Computed values

At the MS0 level, the (100) surface of MgZn2Te3 (I-4m2) (4.4 Å film) shows a CBM depth below vacuum of 3.12 eV.
At the PBEsol level, the (11-20) surface of AgCl (R3m) (6.3 Å film) shows a CBM depth below vacuum of 4.48 eV. Measurements on AgCl (Fm-3m) find an electron affinity of 3 eV.
According to r2SCAN, the (100) surface of AgZn2GaS4 (I-42m) (11.0 Å film) has a CBM depth below vacuum of 4.57 eV.
According to r2SCAN, the (010) surface of CdZn2O3 (Cc) (5.0 Å film) has a CBM depth below vacuum of 4.18 eV.
At the TM level, neutral antisite Sb on the In sublattice in a sheet of In1 Sb1 Se3 (35-atom cell) (remark: doubtful) shows a CBM depth below vacuum of 4.41 eV.
According to HSE06, a (010)-oriented Ba2 H1 P1 Pd1 surface (P21/m, #11) (8.8 Å film) has a CBM depth below vacuum of 1.28 eV.
At the rMS-RPBEl level, the (010) face of pucherite (BiVO4) (17.8 Å film) shows a CBM depth below vacuum of 4.48 eV.
At the HSE06 level, a (001)-oriented P1 Pd1 Sc1 surface (Pnma, #62) (3.7 Å film) shows a CBM depth below vacuum of 3.48 eV.